water attack on the SiN_x model cluster Si(NH<sub>2</sub>)<sub>2</sub>(OH)-NHSiH<sub>3</sub> in the aqueous phase with rupture of the Si–N bond (1 additional explicit water molecule(s), neat water, associative pathway) was studied in ωB97M-V/SMD//B3LYP-D4 (remark: this method missed its lab check), where its relative electronic energy of intermediate 3 (adduct, separated reactants as zero) equals -25.6 kJ/mol, its electronic energy of TS4 (Si–N bond cleavage) relative to the separated reactants equals -20.7 kJ/mol and its electronic energy of the product complex relative to the isolated reactants equals -91.7 kJ/mol.